DFT results

Compound; System; Method; Remark; Result
gas-phase formation of Al(SiHCl₂)F₂ and HF from AlF₃ and SiH₂Cl₂ by silylation; -; PBE0-D3(BJ)//ωB97X-D3(BJ); not checked against measurements; reaction enthalpy at 298 K 155.8 kJ/mol
vapor-phase reaction of SiH₃N(CH₃)₂ with Zn(C₂H₅)₂ to form SiH₂(CH₂CH₃)(N(CH₃)₂) and ZnH(C₂H₅); -; CCSD(T)//ωB97X-D3(BJ); not checked against measurements; reaction enthalpy at 298 K -20.2 kJ/mol
gas-phase reaction Rh(EtCp)(chd) → Rh(EtCp) + chd; chd: 1,3-cyclohexadiene; PBE0-D3(BJ); not checked against measurements; "reaction enthalpy at 298 K 331.6 kJ/mol; reaction entropy at 298 K and 1 bar 220 J/(mol K)"
gas-phase reaction of PtCl₂(CO)₂ with SiH₄ giving the oxidative-addition product PtH(SiH₃)Cl₂(CO)₂; -; PW6B95-D3(BJ)//ωB97X-D3(BJ); the same calculation in ωB97M-V missed its lab check on transition metals' reaction enthalpies; reaction enthalpy at 298 K 35.4 kJ/mol